According to PBEsol+DMFT, Zr2TiSe3Te3 (P3m1, No. 156) has a highest long-lived on-site d-electron moment in the paramagnetic (PM) phase of 0.092 μ_B, a highest instantaneous on-site magnetic moment of the d electrons of 1.518 μ_B and a QP mass enhancement of 1.075.
At the PBEsol+DMFT level, Hf2TiTe6 (P-3m1, No. 164) shows a highest long-lived on-site d-electron moment in the paramagnetic (PM) phase of 0.128 μ_B, a highest instantaneous on-site magnetic moment of the d electrons of 1.519 μ_B and a QP mass enhancement of 1.089.
According to PBEsol+DMFT, Ti4TaCu3 (P4/mmm, No. 123) has a highest long-lived on-site d-electron moment in the paramagnetic (PM) phase of 0.365 μ_B, a highest instantaneous on-site magnetic moment of the d electrons of 1.702 μ_B and a QP mass enhancement of 1.264.
According to PBEsol+DMFT, L12 FePd3 has a highest long-lived on-site d-electron moment in the paramagnetic (PM) phase of 3.013 μ_B and a highest instantaneous on-site magnetic moment of the d electrons of 3.118 μ_B.
At the PBEsol+DMFT level, TiAlH6 (R-3, No. 148) shows a highest long-lived on-site d-electron moment in the paramagnetic (PM) phase of 0.362 μ_B, a highest instantaneous on-site magnetic moment of the d electrons of 1.549 μ_B and a QP mass enhancement of 1.444.
At the PBEsol+DMFT level, VPd2Cu (P4/mmm, No. 123) shows a highest long-lived on-site d-electron moment in the paramagnetic (PM) phase of 0.799 μ_B, a highest instantaneous on-site magnetic moment of the d electrons of 2.122 μ_B and a QP mass enhancement of 1.501.
According to PBEsol+DMFT, HfNbO4 (I41md) has a highest long-lived on-site d-electron moment in the paramagnetic (PM) phase of 0.591 μ_B, a highest instantaneous on-site magnetic moment of the d electrons of 1.490 μ_B and a QP mass enhancement of 1.704.
According to PBEsol+DMFT, Rh2Cu3 (I4/mmm, No. 139) has a highest long-lived on-site d-electron moment in the paramagnetic (PM) phase of 0.264 μ_B, a highest instantaneous on-site magnetic moment of the d electrons of 1.230 μ_B and a QP mass enhancement of 1.306.
According to PBEsol+DMFT, NiMoO3 (R-3, No. 148) has a highest long-lived on-site d-electron moment in the paramagnetic (PM) phase of 1.727 μ_B and a highest instantaneous on-site magnetic moment of the d electrons of 1.837 μ_B.
According to PBEsol+DMFT, CuPSe (Pmn2_1, No. 31) has a highest long-lived on-site d-electron moment in the paramagnetic (PM) phase of 0.009 μ_B, a highest instantaneous on-site magnetic moment of the d electrons of 0.483 μ_B and a QP mass enhancement of 1.007.
At the PBEsol+DMFT level, Hf2ZrNbN4 (Pmmm, No. 47) shows a highest long-lived on-site d-electron moment in the paramagnetic (PM) phase of 0.114 μ_B, a highest instantaneous on-site magnetic moment of the d electrons of 1.608 μ_B and a QP mass enhancement of 1.059.
According to PBEsol+DMFT, HfVCN (P-6m2, No. 187) (at the lattice parameters of HfNbCN) has a highest long-lived on-site d-electron moment in the paramagnetic (PM) phase of 0.253 μ_B, a highest instantaneous on-site magnetic moment of the d electrons of 1.799 μ_B and a QP mass enhancement of 1.274.
According to PBEsol+DMFT, Mo2OF8 (C2/m, No. 12) has a highest long-lived on-site d-electron moment in the paramagnetic (PM) phase of 0.701 μ_B and a highest instantaneous on-site magnetic moment of the d electrons of 1.578 μ_B.
At the PBEsol+DMFT level, NaRuF6 (R-3, No. 148) ((0001) biaxial strain, ε = -0.5%) shows a highest long-lived on-site d-electron moment in the paramagnetic (PM) phase of 2.603 μ_B and a highest instantaneous on-site magnetic moment of the d electrons of 2.837 μ_B.
According to PBEsol+DMFT, Sc3ZrTi2Co6 (Cmmm, No. 65) has a highest long-lived on-site d-electron moment in the paramagnetic (PM) phase of 0.384 μ_B, a highest instantaneous on-site magnetic moment of the d electrons of 1.611 μ_B and a QP mass enhancement of 1.649.
At the PBEsol+DMFT level, WNi2Au (P4/mmm) (on the lattice of WNi2Cu) shows a highest long-lived on-site d-electron moment in the paramagnetic (PM) phase of 0.047 μ_B, a highest instantaneous on-site magnetic moment of the d electrons of 1.015 μ_B and a QP mass enhancement of 1.175.
According to PBEsol+DMFT, La3RhZn2 (P4/mmm, No. 123) has a highest long-lived on-site d-electron moment in the paramagnetic (PM) phase of 0.031 μ_B, a highest instantaneous on-site magnetic moment of the d electrons of 1.210 μ_B and a QP mass enhancement of 1.014.
At the PBEsol+DMFT level, NbCo5 (Cmmm) shows a highest long-lived on-site d-electron moment in the paramagnetic (PM) phase of 0.578 μ_B, a highest instantaneous on-site magnetic moment of the d electrons of 1.738 μ_B and a QP mass enhancement of 1.859.
At the PBEsol+DMFT level, Hf2PdN (R3m, No. 160) shows a highest long-lived on-site d-electron moment in the paramagnetic (PM) phase of 0.027 μ_B, a highest instantaneous on-site magnetic moment of the d electrons of 0.794 μ_B and a QP mass enhancement of 1.005.
At the PBEsol+DMFT level, MgCoB (P4/nmm, No. 129) shows a highest long-lived on-site d-electron moment in the paramagnetic (PM) phase of 0.057 μ_B, a highest instantaneous on-site magnetic moment of the d electrons of 1.362 μ_B and a QP mass enhancement of 1.150.
At the PBEsol+DMFT level, RuAl2 (I4/mmm, No. 139) shows a highest long-lived on-site d-electron moment in the paramagnetic (PM) phase of 0.073 μ_B, a highest instantaneous on-site magnetic moment of the d electrons of 1.383 μ_B and a QP mass enhancement of 1.093.
At the PBEsol+DMFT level, MnNi3Ga2 (P-3m1, No. 164) shows a highest long-lived on-site d-electron moment in the paramagnetic (PM) phase of 3.504 μ_B and a highest instantaneous on-site magnetic moment of the d electrons of 3.662 μ_B.
At the PBEsol+DMFT level, CaMnBr5Cl (P1, No. 1) shows a highest long-lived on-site d-electron moment in the paramagnetic (PM) phase of 3.399 μ_B and a highest instantaneous on-site magnetic moment of the d electrons of 3.602 μ_B.
According to PBEsol+DMFT, LaNi2Ga2 (I4/mmm, No. 139) has a highest long-lived on-site d-electron moment in the paramagnetic (PM) phase of 0.094 μ_B, a highest instantaneous on-site magnetic moment of the d electrons of 1.012 μ_B and a QP mass enhancement of 1.199.